Simulation summary

| Crystal | Symmetry | Case | Method | Result | expt. |
|---|---|---|---|---|---|
| BN | Amm2 | - | HSE06 | calculated bandgap energy 2.69 eV | BN (phase not stated): band gap 5.8 eV (298 K) |
| InCl | Cmcm | (101) surface | r2SCAN | surface energy per unit area 0.10 J m⁻² | - |
| BiMnGaO5 | Pbam | - | r2SCAN+U | bulk modulus K 175 GPa | - |
| cubic Pd₆TeS₈ | Fm3̄m | - | HSE06 | calculated bandgap energy 0.44 eV | - |
| monoclinic Sr₇Pb₂Be₆Ti₈O₃₁ | C2 | - | r2SCAN | G 86 GPa; Young's modulus of elasticity 218 GPa | - |
| orthorhombic Cs₄NiPdSbP₃ | Amm2 | temperature: 300 | PBEsol | lattice thermal conductivity along the most conductive direction at 300 K from the Boltzmann transport equation with PBEsol 0.30 W/(m·K); PBEsol-BTE mean phonon thermal conductivity at 300 K neglecting phonon-isotope scattering 0.25 W/(m·K); four-phonon scattering fraction for heat-carrying phonons at 300 K (BTE, PBEsol) 25.5 %; phonon mean free path at 50% cumulative lattice thermal conductivity at 300 K (BTE, PBEsol) 3.5 nm; κL along a at 300 K (PBEsol, phonon BTE) 0.30 W/(m·K); lattice thermal conductivity along the b axis at 300 K from the Boltzmann transport equation with PBEsol 0.29 W/(m·K) | - |
| rhombohedral Nb₂CH | R3̄m | (101̄7) facet | r2SCAN | surface energy per unit area 2.35 J m⁻² | - |
| ZnAlAsS | R3m | - | HSE06 | formation energy from the elements -0.79 eV per atom | - |
| orthorhombic Mg₂SnGeN₄ | Pmn2₁ | - | r2SCAN | total magnetic moment per atom 0.00 μ_B/atom | - |
| trigonal SrAgCuSiTe₄ | P3₁ | - | HSE06 | calculated direct gap Eg^dir 2.02 eV | - |
| BeZnSnGeP4 | I-4 | temperature: 300, mass of: Zn, mass: 9.0 | Boltzmann equation in r2SCAN, with Zn's mass set to 9 | relative coherence contribution to the lattice thermal conductivity at 300 K (BTE, r2SCAN, one element's mass changed) 0.14 %; r2SCAN BTE 4ph share of heat-carrying phonon scattering at T = 300 K with mass substitution on one element 5.5 %; mean free path above which phonons carry half of the heat at 300 K (Boltzmann transport equation, r²SCAN, altered mass for one element) 440.7 nm; κL along a at 300 K (BTE, r2SCAN, one element's mass modified) 38.17 W/(m·K); κL along b at 300 K (r2SCAN, phonon BTE, modified mass for one element) 38.17 W/(m·K); κL along c at 300 K (r2SCAN BTE, mass of one atomic species changed) 34.15 W/(m·K) | - |
| CeOBr2 | P63/mmc | - | strained cells' levels (r2SCAN, without spin-orbit coupling) | valence-band deformation potential 1.7 eV | - |